Calculated properties

crystal	case	theory	remark	result
a-InZnO (In:Zn = 1:5)	O atom (bonded to 4 Zn; 3.96 Å from the defect) at interstitial H (charge +1; as a hydroxyl; nearest metals Zn at 2.2 Å, Zn at 2.4 Å, Zn at 2.6 Å, Zn at 2.7 Å and In at 2.8 Å)	HSE06 on r²SCAN geometries	such values missed their lab check; a learned potential made the glass	¹⁷O C_Q -1.59 MHz
monoclinic P21/c ZrO₂ co-doped with Si (3.12%) and Ti (3.12%) on the cation sublattice	stress-free, Zr₃₀SiTiO₆₄ SQS supercell, one configuration	GGA-PBEsol	not checked against measurements	computed band-gap energy (counting any defect levels) 3.09 eV
a rearranged form of bare C54-TiSi2(001), after adsorbing 5.1 O per nm²	1.57 nm² cell	r²SCAN+rVV10	a rebuilt layer, which a real surface needn't reach; from a provisional projection	mean ICOHP of the intact back bonds to Si, Ti before the modification (surface Si bonded to 1 O of the added atoms) -3.04 eV; mean ICOHP of the intact back bonds to Si, Ti after the modification (surface Si bonded to 1 O of the added atoms) -2.42 eV
a-In–Ga–Zn–O with cation ratio In:Ga:Zn = 1:4:1	Zn atom (bonded to 4 O; 2.63 Å from the defect) at interstitial H (charge +1; as a hydroxyl; nearest metals Zn at 2.5 Å, Ga at 2.5 Å, Ga at 2.6 Å, Zn at 2.6 Å and Ga at 2.7 Å)	r²SCAN	such values missed their lab check; a learned potential made the glass	⁶⁷Zn quadrupole coupling constant (C_Q) -22.8 MHz; electric-field-gradient (EFG) asymmetry η 0.40